Computed values

Task: estimate the PBE+D3(BJ) result for neutral molybdenum on the tungsten site (site 1 of 2) in W$_3$MoS$_8$ (#187) (48-atom cell, from the pure elements).
Answer: defect formation energy -0.2 eV